First-principles data

KCrTe2 [R-3m]; r2SCAN; mass density 4.846 g/cm3; average nearest-neighbor distance 2.970 angstrom; mean K–neighbor distance (12 nearest neighbors) 3.819 angstrom
(100)-oriented HfMoN₂ surface [No. 62], 13.6 Å thin film; HSE12s; computed band gap 0.00 eV
MgSiO3 [Imm2]; r2SCAN; lattice constant a 2.795 angstrom; unit-cell parameter b 10.55 angstrom; lattice constant c 5.820 angstrom
ordered InP₀.₂₅Sb₀.₇₅ [No. 160]; PET-OMAD-S (machine-learned potential); c44 18.62 GPa; Poisson's ratio (Voigt–Reuss–Hill average) 0.302; Vickers hardness (empirical model) 3.111 GPa; polycrystalline longitudinal elastic wave velocity vl 3.628 km/s; polycrystalline transverse sound velocity 1.931 km/s; Debye temperature from elastic constants 202.0 K
Sr₃Nb₂O₇ [No. 139], neutral O vacancy (V_O) (site 1 of 3), supercell of 24 atoms; r2SCAN; mean radial displacement of the defect's first coordination shell (positive outward) -0.043 angstrom; maximum change in position of a host atom 0.043 angstrom
KBC₄N₄ [No. 88], neutral K vacancy (V_K), supercell of 40 atoms; r2SCAN; net spin magnetic moment per cell 1 μB; largest local magnetic moment (spin contribution) 0.034 μB
Sn₃Ge₃Se₄Te₂ [No. 8]; PBEsol; mean Se–neighbor distance (3 nearest neighbors) 2.798 angstrom
chalcopyrite-type ZnGeP₂, Ru at the Zn position (Ru_Zn), on 1 of 8 sublattice sites; r2SCAN; lattice constant a 5.463 angstrom; lattice constant c 10.62 angstrom; mean dopant–neighbour distance over the 4 closest atoms 2.245 angstrom; relative change in mean atomic volume -0.291 %
Nb₄ZnSi [No. 124], neutral Zn on the Si site (Zn_Si), 24-atom supercell, referenced to the pure elements; SOGGA (remark: doubtful: it includes the strain energy of another functional's geometry); E_form 2.10 eV
Zr₂HfNbSi₄Bi₄ [No. 107]; PBEsol+DMFT; largest lasting magnetic moment of any d shell in the paramagnetic regime 0.054 μB; largest instantaneous d-shell magnetic moment 1.748 μB; effective mass enhancement 1.023
Cu2CdGeTe4 [I-42m], Sn substituting for Te, 1 in 16; r2SCAN; lattice constant a 6.172 angstrom; lattice constant c 12.03 angstrom; mean dopant–neighbour distance over the 4 closest atoms 2.672 angstrom; relative change in mean atomic volume -0.197 %
Ta₂Nb₃VGe₄ [No. 38]; PBEsol; N(E) within ~0.4 eV of EF 0.635 states/eV per atom; formation energy referenced to the P4/mbm phases of TaNb₂Ge₂ and TaV₂Ge₂ 11.14 meV atom⁻¹
(110)-oriented TiPdZn₂ surface [No. 216], 4.3 Å thin film; rMS-RPBEl; work function Φ 4.24 eV
SrMgZnSb2O8 [P3]; MACE-MPA-0 (machine-learned potential); Debye temperature from elastic constants 260.8 K
TiGeN₂O [No. 9], Ga at the Ge position (Ga_Ge), on 1 of 6 sublattice sites; optPBE-vdW (remark: doubtful: the moment doesn't fit the electron count, so bands are partly filled on this k-mesh); net spin magnetic moment per cell 0.830 μB; largest local magnetic moment (spin contribution) 0.130 μB
BaAgSi [No. 194]; PBEsol; E_f -0.32 eV per atom